Simulation summary

## rhombohedral indium(II) selenide
LDA results
remark: without LO-TO splitting
highest optical phonon frequency at Γ: 227 cm⁻¹
measured: highest zone-centre phonon 225 cm⁻¹ (γ (3R), single crystal, A1 nonpolar mode, Raman scattering)

## BiScAl2O6 in I-42m, at 8 GPa
PET-OMAD-S+D3(BJ) (machine-learned potential) results
cell volume per atom: 9.5 A^3/atom

## Y2ScInN4 in Cm, (001) biaxial strain, ε = -2%
PBEsol results
maximum first-shell In–neighbour separation r_max: 2.661 angstrom
lattice strain perpendicular to the (001) planes: 1.637 %

## Ca6MgTl in R-3m, +1.5% biaxial strain in the (0001) plane
r2SCAN results
theoretical energy band gap: 0.00 eV